Computed values

Crystal; Symmetry; Case; Functional; Remark; Result
Hf5GaSb3; P63/mcm; Pb substituting for Sb, 1 in 12; optB88-vdW; doubtful: it includes the strain energy of another functional's geometry; energy of substitution 0.88 eV
BaCa3Pd; Pm-3m; neutral Ba vacancy, 40-atom cell, from the pure elements; DFT-r2SCAN; -; formation energy E_f 0.98 eV
TiRuFeAl; F-43m, No. 216; -; MACE-MPA-0 (machine-learned potential); -; "polycrystalline longitudinal sound velocity 6.970 km/s; speed of sound (shear waves, polycrystal) 3.978 km/s; θ_D from the mean sound velocity 554.0 K"
PbCuF4; C2/m; (010) surface, 11.5 Å film; optPBE-vdW; doubtful: it includes the strain energy of another functional's geometry; γ_surf 0.46 J/m^2